First-principles data

An O atom (bonded to 1 Si at 1.61 Å and 1 Hf at 1.94 Å with an angle of 135°; 2.8 Å from the defect's centre; 0.4 Å into the amorphous SiO2 from the interface) at an O vacancy (charge 0; 0.3 Å into the amorphous HfO2 from the interface) in a stack of a-HfO<sub>2</sub>/a-SiO<sub>2</sub> stack was studied in r²SCAN ΔSCF on HSE06 geometries (remark: atoms' shifts narrowly missed their lab check; one small model of the interface), where its core-level O 1s binding-energy shift (relative to the same atom without the defect) equals -0.17 eV.
Within PBEsol + Landauer transport, the MnP-type NiSi(010) / 4 atomic planes of hcp Ru(0001) / MnP-type NiSi(010) junction (listed from the bottom up, matched at 3:13:3 surface cells, strained by up to 2.8%, each crystal's close-packed rows turned from the last one's by 3° then 3°) (remark: the same calculation in r2SCAN missed its lab check on sharp joins of pure metals; an idealized interface; a lower structure may exist) is found to have a specific resistance of 2.93 fΩ m², a mean electron reflection probability of 62.1 % and a Landauer conductance per area of 0.2119 ×10¹⁵ S/m².
CHCHCCH adsorbed on Rh(211) was studied in rev-vdW-DF2, where its net Bader charge on the adsorbate equals -0.61 e, its work function change on adsorption (one adsorbate per 1.07 nm²) equals -0.45 eV and its highest harmonic wavenumber of the adsorbate equals 2986 cm-1.
the reaction MoO2(acac)2(g) + 2 N2H4(g) → Mo(s) + 4 HCN(g) + 6 CO(g) + 9 H2(g) (acac: acetylacetonate) was studied in CCSD(T) with measured sublimation enthalpies, where its reaction enthalpy at 298 K equals 8.97 eV.